Simulation summary

## a-Ga-Zn-O (cation ratio Ga:Zn = 1:5), O atom (bonded to 2 Ga and 1 Zn at 1.84 to 1.95 Å), defect-free, quenched sample 7
LAK on r2SCAN geometries results
remark: such values missed their lab check; a learned potential made the glass; the sign means little, as η is near 1
¹⁷O quadrupole coupling constant (C_Q): -4.52 MHz

## amorphous Ga₂O₃, O atom (neighbours Ga at 1.81 Å (which has 4 O), Ga at 1.85 Å (4 O), Ga at 2.01 Å (4 O); 2.46 Å from the defect) at an O vacancy with one H 2.1 Å away (charge -1; as H on metal; the missing O was bonded to 3 Ga; the metals nearest to the vacant site are Ga at 1.4 Å, Ga at 1.6 Å, Ga at 2.2 Å, Ga at 3.2 Å and Ga at 3.6 Å)
r2SCAN meta-GGA results
remark: such values missed their lab check; a learned potential made the glass; metals trap two of the electrons; the sign means little, as η is near 1
¹⁷O quadrupole coupling constant (C_Q): -5.01 MHz
EFG asymmetry parameter η: 0.97

## amorphous Ga-Zn oxide (Ga:Zn = 2:1), O atom (bonded to 3 Ga at 1.88 to 1.99 Å), defect-free, quenched sample 6
LAK on r2SCAN geometries results
remark: such values missed their lab check; a learned potential made the glass
¹⁷O quadrupole coupling constant (C_Q): 4.49 MHz

## a-Ga-Zn-O (cation ratio Ga:Zn = 1:1), O atom (bonded to 2 Ga and 1 Zn; 2.90 Å from the defect) at interstitial H (charge -1; as a hydroxyl; nearest metals Ga at 2.5 Å, Ga at 2.6 Å, Zn at 2.6 Å, Zn at 2.9 Å and Zn at 3.4 Å)
r2SCAN meta-GGA results
remark: such values missed their lab check; a learned potential made the glass; metals trap two of the electrons; includes a lasting rearrangement of the glass
¹⁷O quadrupole coupling constant (C_Q): 4.42 MHz
EFG asymmetry parameter η: 0.65